Computed values

At the HSE level, Rb2KCdF5 (#123) shows a computed smallest direct gap of 6.58 eV. According to HSE, RbCdHfTaO6 (#11) has a computed smallest direct gap of 4.34 eV. At the r²SCAN level, EuB2O3F2 (#14) shows a computed smallest direct gap of 2.20 eV. According to HSE, BaCaAlF7 (#12) has a computed smallest direct gap of 9.61 eV. According to r²SCAN, Os2SiO4(PO4)2 (#15) has a computed smallest direct gap of 1.21 eV. According to r2SCAN+U, LiMnF4 (#131) has a computed smallest direct gap of 3.97 eV. At the HSE level, As4TeSe5 (P-1) shows a computed smallest direct gap of 1.99 eV and a computed SOC-corrected band gap of 1.83 eV. Experimentally, As2Se2.5Te0.5 (alloy, amorphous) has an optical gap of 1.13 eV (298 K, photon energy where absorption coefficient is about 8 cm-1, optical transmission). At the HSE level, Li3ScO3 (Pm-3m) shows a computed smallest direct gap of 3.51 eV. According to HSE, HSi2O3Br (R3) has a computed smallest direct gap of 7.36 eV. At the HSEsol level, KSn2Br5 (#140) shows a computed smallest direct gap of 3.16 eV, a computed SOC-corrected band gap of 2.85 eV, a density of 4.56 g/cm³ and a ΔE vs. competing phases of -14 meV per atom. At the GGA-PBE level, Cs3AgSn4 (#59) shows a computed smallest direct gap of 1.06 eV. According to r2SCAN0, Mg2B6O11 (#5) has a computed smallest direct gap of 10.07 eV and a density of 3.34 g/cm³. At the HSE level, Ba5Hf4Zr2O17 (#65) shows a computed smallest direct gap of 4.84 eV, a computed SOC-corrected band gap of 4.59 eV, a density of 7.60 g/cm³ and a ΔE vs. competing phases of 26 meV per atom. According to HSE, CsSnAs (#186) has a computed smallest direct gap of 0.65 eV. At the HSE level, RbCu2TaTe4 (Ama2) shows a computed smallest direct gap of 1.79 eV. According to r2SCAN+U, MgNiGe2O6 (#15) has a computed smallest direct gap of 3.03 eV. At the HSE level, Hf2As3PS4 (#160) shows a computed smallest direct gap of 1.45 eV. At the GGA-PBE level, La4O4SeS (#15) shows a computed smallest direct gap of 2.82 eV. According to r²SCAN, KCrSe2 (#160) has a computed smallest direct gap of 1.54 eV. According to HSE, Cu4SiAs3P5 (#2) has a computed smallest direct gap of 1.94 eV and a ΔE vs. competing phases of 21 meV per atom. At the HSE level, RbCd4As3 (P4/mmm) shows a computed smallest direct gap of 0.62 eV. According to HSE, Mg2GaTaO6 (#146) has a computed smallest direct gap of 5.97 eV, a density of 6.32 g/cm³ and a ΔE vs. competing phases of 43 meV per atom. According to HSE06+D3, beta-TiCl3 has a computed smallest direct gap of 2.47 eV and a density of 2.72 g/cm³. Measurements on TiCl3 (phase not stated) find a density of 2.71 g/cm³. According to r2SCAN+U, MnBO3 (C2/c) has a computed smallest direct gap of 0.66 eV.